Computed values

formula & symmetry & theory & remark & formation energy [eV atom⁻¹] & observed \\
\hline
cubic niobium trialuminide & Pm-3m & HSE06 & doubtful: it includes the strain energy of another functional's geometry & -0.32 & NbAl3 (I4/mmm): formation enthalpy -28.4 kcal/mol (298 K) \\
Mn3Ge & P63/mmc & r²SCAN & doubtful & -0.07 & - \\
monoclinic BiLaO4 & C2/c & MS2 & doubtful: it includes the strain energy of another functional's geometry & -2.15 & - \\
tetragonal Al4CuRh & P4/mcc & PET-MAD-S 1.6 (machine-learned potential) & - & -0.40 & - \\